First-principles data

Formula	System	Method	Remark	Result
low-density amorphous InGaZnO4 (5.53 g/cm³)	In atom (bonded to 6 O; 2.89 Å from the defect) at an O vacancy holding one H (charge +1; as H on metal; the missing O was bonded to 2 In, 1 Ga and 1 Zn; nearest metals Ga at 1.7 Å, Zn at 2.0 Å, In at 2.6 Å, In at 2.9 Å and Ga at 3.2 Å)	LAK on r2SCAN geometries	such values missed their lab check, which had only other elements; a learned potential made the glass; the sign means little, as η is near 1	quadrupole coupling C_Q of ¹¹⁵In 187 MHz
amorphous-phase In2O3	In atom (bonded to 4 O and 1 H; to 5 O without the defect; 1.92 Å from the defect) at an O vacancy holding two H (charge 0; as two H on metals; the missing O was bonded to 4 In; nearest metals In at 2.1 Å, In at 2.4 Å, In at 2.7 Å, In at 2.8 Å and In at 3.5 Å)	r2SCAN	such values missed their lab check, which had only other elements; a learned potential made the glass; includes a lasting rearrangement of the glass	quadrupole coupling C_Q of ¹¹⁵In 261 MHz; field-gradient asymmetry η 0.61